Simulation summary

DFT (LDA) gives SrCaY2O8 in Cm a theoretical Eg of 0.0 eV.